First-principles data

the gas-phase reaction [AlH2Me]2 → 2 AlH2Me was studied in a collision-limit estimate on ωB97M-V//PBE0-D3(BJ) (remark: not checked against measurements), where its log10 of the upper limit to the high-pressure-limit rate constant (s⁻¹) at 200 °C equals 3.4, its log10 of the upper limit to the high-pressure-limit rate constant (s⁻¹) at 300 °C equals 6.1 and its log10 of the upper limit to the high-pressure-limit rate constant (s⁻¹) at 400 °C equals 7.9. the gas-phase reaction Bi(SiH3)3 → Bi(SiH3)2 + SiH3 was studied in a collision-limit estimate on CCSD(T)//PBE0-D3(BJ) (remark: not checked against measurements), where its log10 of the upper limit to the high-pressure-limit rate constant (s⁻¹) at 300 °C equals -1.6 and its log10 of the upper limit to the high-pressure-limit rate constant (s⁻¹) at 400 °C equals 1.4. Within a collision-limit estimate on r2SCAN-D4//PBE0-D3(BJ), the gas-phase reaction [CaMe2]2 → 2 CaMe2 (remark: not checked against measurements) is found to have a log10 of the upper limit to the high-pressure-limit rate constant (s⁻¹) at 200 °C of -5.2, a log10 of the upper limit to the high-pressure-limit rate constant (s⁻¹) at 300 °C of -0.9 and a log10 of the upper limit to the high-pressure-limit rate constant (s⁻¹) at 400 °C of 2.1. Within a collision-limit estimate on PBE0-D3(BJ), the gas-phase reaction [InMe2(OtBu)]2 → 2 InMe2(OtBu) (remark: not checked against measurements) is found to have a log10 of the upper limit to the high-pressure-limit rate constant (s⁻¹) at 200 °C of -2.7, a log10 of the upper limit to the high-pressure-limit rate constant (s⁻¹) at 300 °C of 1.3 and a log10 of the upper limit to the high-pressure-limit rate constant (s⁻¹) at 400 °C of 4.1. Within a collision-limit estimate on ωB97M(2)//PBE0-D3(BJ), the gas-phase reaction Cu(hfac)(NCMe) → Cu(hfac) + MeCN (NCMe: acetonitrile, hfac: hexafluoroacetylacetonato) (remark: not checked against measurements) is found to have a log10 of the upper limit to the high-pressure-limit rate constant (s⁻¹) at 200 °C of 0.7, a log10 of the upper limit to the high-pressure-limit rate constant (s⁻¹) at 300 °C of 3.6 and a log10 of the upper limit to the high-pressure-limit rate constant (s⁻¹) at 400 °C of 5.6. Within a collision-limit estimate on PBE0-D3(BJ), the gas-phase reaction W(PF3)5 → W(PF3)4 + PF3 (remark: not checked against measurements) is found to have a log10 of the upper limit to the high-pressure-limit rate constant (s⁻¹) at 200 °C of -3.0, a log10 of the upper limit to the high-pressure-limit rate constant (s⁻¹) at 300 °C of 0.8 and a log10 of the upper limit to the high-pressure-limit rate constant (s⁻¹) at 400 °C of 3.5. the gas-phase reaction [ZnMe(SH)]2 → 2 ZnMe(SH) was studied in a collision-limit estimate on PBE0-D3(BJ) (remark: not checked against measurements), where its log10 of the upper limit to the high-pressure-limit rate constant (s⁻¹) at 200 °C equals 10.1, its log10 of the upper limit to the high-pressure-limit rate constant (s⁻¹) at 300 °C equals 11.6 and its log10 of the upper limit to the high-pressure-limit rate constant (s⁻¹) at 400 °C equals 12.7. Within a collision-limit estimate on PBE0-D3(BJ), the gas-phase reaction Cr(CO)5(NMe3) → Cr(CO)5 + NMe3 (remark: not checked against measurements) is found to have a log10 of the upper limit to the high-pressure-limit rate constant (s⁻¹) at 200 °C of 4.8, a log10 of the upper limit to the high-pressure-limit rate constant (s⁻¹) at 300 °C of 7.2 and a log10 of the upper limit to the high-pressure-limit rate constant (s⁻¹) at 400 °C of 8.8. Within a collision-limit estimate on r2SCAN-D4//PBE0-D3(BJ), the gas-phase reaction Cr(Me-amd)3 → Cr(Me-amd)2 + Me-amd (Me-amd: N,N'-dimethylacetamidinato) (remark: not checked against measurements) is found to have a log10 of the upper limit to the high-pressure-limit rate constant (s⁻¹) at 200 °C of -12.7, a log10 of the upper limit to the high-pressure-limit rate constant (s⁻¹) at 300 °C of -7.0 and a log10 of the upper limit to the high-pressure-limit rate constant (s⁻¹) at 400 °C of -3.0. the gas-phase reaction MnCp(CO)2(NMe3) → MnCp(CO)(NMe3) + CO was studied in a collision-limit estimate on ωB97M(2)//PBE0-D3(BJ) (remark: not checked against measurements; far from the other functionals; a ground state's spin is unsure), where its log10 of the upper limit to the high-pressure-limit rate constant (s⁻¹) at 400 °C equals -0.7.